Calculated properties

formula  symmetry  system  method  remark  result
zincblende Ge0.5Si0.5  -  Zn_i center, ordered structure, neutral charge state  r2SCAN  -  Zn self-force constant (same in all directions) 5.8 eV/Å²
host-network oxygen near the interface of a-InGa3Zn2O8 covered by a-HfO2  -  4.0 Å into the amorphous InGa3Zn2O8 from interface 2, total charge +1, reaction: O-H → H on another O, sought towards the channel's middle  HISS + transition-state theory with a kT/h prefactor  one path at one site in one model; not checked against measurements  common logarithm of the forward rate coefficient in s⁻¹, with zero-point correction, at 125 °C -2.7; common logarithm of the forward rate coefficient in s⁻¹, with zero-point correction, at 400 °C 3.9
a-Al2O3 with an OH site density of 7.2 sites/nm²  -  reaction [C4H11O3Si]* + Mo(CO)6 → [C4H11O3Si]Mo(CO)5* + CO at a full inhibitor layer of butyltrihydroxysilane (bound by Si(nBu)(OH)3 + OH* → SiC4H11O3* + H2O; 3.6 per nm²), less one molecule per cell,, cell footprint 1.11 nm²  r²SCAN+rVV10  one patch of a glass that a learned potential made; the reference layer relaxed to a lower form; the slab has a lower form  reacting Mo···O separation at the transition state 3.08 Å; reacting Mo···C separation at the transition state 3.17 Å
Ti2AlN  P6_3/mmc  vacancy-assisted cobalt migration, on the Al sublattice, in a pair with one Al vacancy  optB86b-vdW on r²SCAN geometries  -  local magnetic moment on Co in the most stable configuration 0.85 μ_B
stepped 4H-SiC(0001) surface with bilayer steps, H-terminated except at the reaction site  -  reaction N2(g) → N2* (addition to dangling bonds; one N atom bonds to each site) at two neighbouring atoms of a step's edge (bare C and bare C), cell cross-section 2.62 nm² parallel to the surface  HSE06-D3(BJ)//r²SCAN+rVV10  not checked against measurements  binding energy before reaction (negative if bound) -0.15 eV; energy of reaction, from isolated reactants to product 0.52 eV
the gas-phase dissociative electron attachment e⁻ + CF3CHFCF3 → CF3CHFCF2⁻ (rearranged) + F  -  parent molecule: 1,1,1,2,3,3,3-heptafluoropropane  r²SCAN-D4//ωB97X-D3(BJ)  not checked against measurements  E_th (thermochemical, 0 K) 2.39 eV
clean (100) surface of TiN  -  bis(ethylcyclopentadienyl)ruthenium adsorbed on a full inhibitor layer of pivalic acid (bound by tBuCOOH → C5H9O2* + ½ H2; 3.9 per nm²), A = 1.78 nm², P = 10 Pa  transition-state theory on r²SCAN+rVV10  not checked against measurements; its electronic state is in doubt; the reference layer relaxed to a lower form; with estimated vibrations  log₁₀ of the equilibrium fractional surface coverage of the undissociated molecule at 250 °C, reactions excluded -10.0
aqueous SiF3-OSi(OH)3 + F⁻ reaction (Si–O cleavage, SiO2 cluster model)  -  associative pathway, 3 additional explicit waters, etchant concentration 1 mol/L  LC-ωPBE-D3(BJ)/SMD//B3LYP-D4  this method missed its lab check  ΔG‡ of TS4 (Si–O bond scission) measured from the separated reactants at 25 °C -1.5 kJ/mol; ΔG_PC relative to isolated reactants (T = 25 °C) -21.1 kJ/mol